First-principles data

| crystal | symmetry | functional | result | experimental value |
|---|---|---|---|---|
| NaSnBi | P63mc | r2SCAN meta-GGA | mass per unit volume 5.82 g cm⁻³; formation energy ΔEcp relative to the most competing phases 24 meV/atom; DOS at the Fermi level 0.096 per eV per atom | - |
| Ni8PbBi | Cm | r2SCAN+rVV10 | E_form 0.08 eV atom⁻¹ | - |
| Au₃Cs₂S₂I | R3̄m, #166 | DFT (PBE) | E_form -0.77 eV atom⁻¹ | - |
| AgNa₅As₂ | Pmmn, #59 | r2SCAN meta-GGA | mass per unit volume 3.35 g cm⁻³; formation energy ΔEcp relative to the most competing phases 44 meV/atom; cohesive energy per atom 2.22 eV atom⁻¹ | - |
| Ni₂Ag₃F₇ | Amm2, #38 | r2SCAN+U | E_form -1.74 eV atom⁻¹ | - |
| BePt₂PdCa₂ | Cmcm, #63 | r2SCAN meta-GGA | E_form -0.81 eV atom⁻¹ | - |
| V₂LiO₅ | Cmc2₁, #36 | r2SCAN+U | calculated minimum direct band gap 0.75 eV | - |
| manganese(III) arsenate | C2/c, #15 | r2SCAN meta-GGA | largest atom-resolved magnetic moment 3.25 μB; μ0M 0.66 T; energy of the lowest non-ferromagnetic order relative to the ferromagnetic state 2 meV per magnetic atom | - |
| FeBrCl2 | Pnnm | r2SCAN+U+rVV10 | net magnetic moment μ 0.00 μ_B/atom | - |
| Sr2NiTaO6 | Fm-3m | r2SCAN+U | atomic volume 12.1 Å3/atom | - |
| NaAgAs2S4 | P1 | r2SCAN meta-GGA | mass per unit volume 3.78 g cm⁻³; formation energy ΔEcp relative to the most competing phases 15 meV/atom; cohesive energy per atom 3.12 eV atom⁻¹ | - |
| BiIO4 | C2/m | HSE06 hybrid DFT | calculated electronic band gap 3.57 eV | BiIO4 (orthorhombic, Pca21): optical gap 3.13 eV (powder, 298 K, indirect, UV-vis diffuse reflectance) |